Computed values

orthorhombic Mg$_3$Au$_3$Ga$_8$ (Immm) by r2SCAN → σ$_{abs}$/V for a small spherical nanoparticle in water at λ = 400–700 nm 8.6 μm²/μm³, σ$_{abs}$/V for a small spherical nanoparticle in water at λ = 700–1350 nm 2.6 μm²/μm³
Sr2Ni4Sb3As (P-4m2) by r2SCAN → σ$_{abs}$/V for a small spherical nanoparticle in water at λ = 400–700 nm 24 μm²/μm³, σ$_{abs}$/V for a small spherical nanoparticle in water at λ = 700–1350 nm 8.5 μm²/μm³
tetragonal ZrPd$_4$Au$_3$ (I4/mmm) by r2SCAN → σ$_{abs}$/V for a small spherical nanoparticle in water at λ = 400–700 nm 12 μm²/μm³, σ$_{abs}$/V for a small spherical nanoparticle in water at λ = 700–1350 nm 4.0 μm²/μm³
ScMg3Zr2 (C2/m) by r2SCAN → σ$_{abs}$/V for a small spherical nanoparticle in water at λ = 400–700 nm 16 μm²/μm³, σ$_{abs}$/V for a small spherical nanoparticle in water at λ = 700–1350 nm 4.4 μm²/μm³
orthorhombic BaPdBi$_2$ (Cmmm) by r2SCAN+rVV10 → σ$_{abs}$/V for a small spherical nanoparticle in water at λ = 400–700 nm 20 μm²/μm³, σ$_{abs}$/V for a small spherical nanoparticle in water at λ = 700–1350 nm 6.1 μm²/μm³
La3YRu2 (C2/m) by r2SCAN → σ$_{abs}$/V for a small spherical nanoparticle in water at λ = 400–700 nm 12 μm²/μm³, σ$_{abs}$/V for a small spherical nanoparticle in water at λ = 700–1350 nm 6.6 μm²/μm³
Y2NiRh2Si3 (Amm2) by r2SCAN → σ$_{abs}$/V for a small spherical nanoparticle in water at λ = 400–700 nm 22 μm²/μm³, σ$_{abs}$/V for a small spherical nanoparticle in water at λ = 700–1350 nm 6.0 μm²/μm³
Li4Au5 (I4/mmm) by r2SCAN → σ$_{abs}$/V for a small spherical nanoparticle in water at λ = 400–700 nm 27 μm²/μm³, σ$_{abs}$/V for a small spherical nanoparticle in water at λ = 700–1350 nm 4.0 μm²/μm³
orthorhombic NiRhB (Fdd2) by r2SCAN → σ$_{abs}$/V for a small spherical nanoparticle in water at λ = 400–700 nm 16 μm²/μm³, σ$_{abs}$/V for a small spherical nanoparticle in water at λ = 700–1350 nm 5.5 μm²/μm³
tetragonal InSn$_2$Bi (P4/mmm) by r2SCAN+rVV10 → σ$_{abs}$/V for a small spherical nanoparticle in water at λ = 400–700 nm 6.0 μm²/μm³, σ$_{abs}$/V for a small spherical nanoparticle in water at λ = 700–1350 nm 1.3 μm²/μm³
monoclinic LaIrGa$_2$ (P2$_1$/m) by r2SCAN → σ$_{abs}$/V for a small spherical nanoparticle in water at λ = 400–700 nm 16 μm²/μm³, σ$_{abs}$/V for a small spherical nanoparticle in water at λ = 700–1350 nm 5.4 μm²/μm³
tetragonal Cs$_3$Au$_2$Br$_7$ (I4/mmm) by r2SCAN+rVV10 → σ$_{abs}$/V for a small spherical nanoparticle in water at λ = 400–700 nm 14 μm²/μm³, σ$_{abs}$/V for a small spherical nanoparticle in water at λ = 700–1350 nm 27 μm²/μm³
B19 MoIr (Pmma) by r2SCAN → σ$_{abs}$/V for a small spherical nanoparticle in water at λ = 400–700 nm 6.2 μm²/μm³, σ$_{abs}$/V for a small spherical nanoparticle in water at λ = 700–1350 nm 4.7 μm²/μm³
orthorhombic Ca$_2$Au$_3$Ge (Pmm2) by r2SCAN → σ$_{abs}$/V for a small spherical nanoparticle in water at λ = 400–700 nm 22 μm²/μm³, σ$_{abs}$/V for a small spherical nanoparticle in water at λ = 700–1350 nm 9.4 μm²/μm³
monoclinic In$_7$Ga$_2$Sn$_2$ (C2/m) by r2SCAN → σ$_{abs}$/V for a small spherical nanoparticle in water at λ = 400–700 nm 4.1 μm²/μm³, σ$_{abs}$/V for a small spherical nanoparticle in water at λ = 700–1350 nm 1.0 μm²/μm³
orthorhombic CaPdBi$_3$ (Amm2) by r2SCAN+rVV10 → σ$_{abs}$/V for a small spherical nanoparticle in water at λ = 400–700 nm 20 μm²/μm³, σ$_{abs}$/V for a small spherical nanoparticle in water at λ = 700–1350 nm 3.5 μm²/μm³
orthorhombic Zr$_3$Co (Pnma) by r2SCAN → σ$_{abs}$/V for a small spherical nanoparticle in water at λ = 400–700 nm 13 μm²/μm³, σ$_{abs}$/V for a small spherical nanoparticle in water at λ = 700–1350 nm 4.1 μm²/μm³
tetragonal Hf$_3$Ru$_4$Zn (P4/mmm) by r2SCAN → σ$_{abs}$/V for a small spherical nanoparticle in water at λ = 400–700 nm 9.9 μm²/μm³, σ$_{abs}$/V for a small spherical nanoparticle in water at λ = 700–1350 nm 6.7 μm²/μm³
TiS (Pnma) by r2SCAN → σ$_{abs}$/V for a small spherical nanoparticle in water at λ = 400–700 nm 21 μm²/μm³, σ$_{abs}$/V for a small spherical nanoparticle in water at λ = 700–1350 nm 6.2 μm²/μm³
tetragonal Li$_4$CoH$_6$ (P4/mnc) by r2SCAN → σ$_{abs}$/V for a small spherical nanoparticle in water at λ = 400–700 nm 11 μm²/μm³, σ$_{abs}$/V for a small spherical nanoparticle in water at λ = 700–1350 nm 34 μm²/μm³
Hf4C2SbTe (P-6m2) by r2SCAN → σ$_{abs}$/V for a small spherical nanoparticle in water at λ = 400–700 nm 19 μm²/μm³, σ$_{abs}$/V for a small spherical nanoparticle in water at λ = 700–1350 nm 5.5 μm²/μm³
tetragonal BaIn$_6$Bi$_2$ (P4/mmm) by r2SCAN+rVV10 → σ$_{abs}$/V for a small spherical nanoparticle in water at λ = 400–700 nm 10 μm²/μm³, σ$_{abs}$/V for a small spherical nanoparticle in water at λ = 700–1350 nm 2.8 μm²/μm³
rhombohedral Mg$_6$Ga$_{12}$Sn (R$\bar{3}$) by r2SCAN → σ$_{abs}$/V for a small spherical nanoparticle in water at λ = 400–700 nm 7.1 μm²/μm³, σ$_{abs}$/V for a small spherical nanoparticle in water at λ = 700–1350 nm 1.8 μm²/μm³
tetragonal Pd$_7$In (I4/mmm) by r2SCAN → σ$_{abs}$/V for a small spherical nanoparticle in water at λ = 400–700 nm 17 μm²/μm³, σ$_{abs}$/V for a small spherical nanoparticle in water at λ = 700–1350 nm 3.6 μm²/μm³